We ran HSE06 (partly with r²SCAN force constants) + T-matrix and Boltzmann transport on an Au dopant on a Ga site (Au_Ga) in β-gallium oxide in C2/m, #12 (octahedral Ga position, charge q = 0, defect density 1e20 cm⁻³, isotropic average) (remark: the same calculation in r2SCAN missed its lab check) and found that its κ_lat at room temperature with the defects modeled as pure mass disorder is 13.6 W/m·K and its lattice thermal conductivity at room temperature with defect scattering from force-constant changes only is 14.9 W/m·K.
When an As interstitial defect (Asᵢ) in 4H-silicon carbide (4H, q = +5, without phonon-carrier scattering, isotropic average) is calculated with r²SCAN + T-matrix and Boltzmann transport (remark: this method missed its lab check on dopants that give free carriers; the defect's scattering is probably a little low; rough, as it's largely extrapolated to long waves), the lattice thermal conductivity at room temperature for a defect concentration of 1 × 10²¹ cm⁻³ is 64.2 W/m·K.